First-principles data

tetragonal LiYS₂ (space group I4₁/amd)
functional: LDA
formation enthalpy: -2.02 eV per atom

trigonal WTiSi₂C₄ (space group P3m1)
functional: BLYP
formation enthalpy: -0.08 eV per atom

trigonal Ga₂Al₂PBi₃ (space group P3m1)
functional: r2SCAN
formation enthalpy: -0.09 eV per atom

orthorhombic Cd₂HgS₂Se (space group Imm2)
functional: SCAN+rVV10
formation enthalpy: -0.56 eV per atom

monoclinic Ba₃Sr₅Si₁₆ (space group Pm)
functional: r2SCAN
formation enthalpy: -0.39 eV per atom

orthorhombic WTi₃CN (space group Amm2)
functional: optB88-vdW
formation enthalpy: -0.88 eV per atom

orthorhombic HfTaV₂C₄ (space group Cmmm)
functional: r2SCAN
formation enthalpy: -0.66 eV per atom

RbKZn2Sb2 (space group P-3m1)
functional: r2SCAN
formation enthalpy: -0.51 eV per atom

tetragonal Mo₂PtNi (space group I4/mmm)
functional: SCAN
remark: doubtful: it includes the strain energy of another functional's geometry
formation enthalpy: -0.20 eV per atom

tetragonal Sc₃VRu₄ (space group P4/mmm)
functional: optB86b-vdW
formation enthalpy: -0.51 eV per atom

B2NAs (space group Pmn21)
functional: PBEsol
formation enthalpy: -0.02 eV per atom

cubic NbAl₇ (space group Fm-3m)
functional: PET-OMat-S (machine-learned potential)
formation enthalpy: -0.12 eV per atom

orthorhombic YTiB₄ (space group Immm)
functional: vdW-DF-cx
remark: doubtful: it includes the strain energy of another functional's geometry
formation enthalpy: -0.77 eV per atom

cubic TaMoCo₄ (space group F-43m)
functional: MS-PBEl
remark: doubtful: a missing or small moment may come from starting with too little spin, or none
formation enthalpy: -0.04 eV per atom

orthorhombic Ti₃GeO₈ (space group Pmmm)
functional: r2SCAN
formation enthalpy: -2.93 eV per atom

hexagonal Rb₃AsO₄ (space group P6₃)
functional: PBEsol
formation enthalpy: -1.67 eV per atom
measured: Rb3AsO4 (phase not stated): formation enthalpy = -2.1623 eV/atom (single crystal, 298.15 K)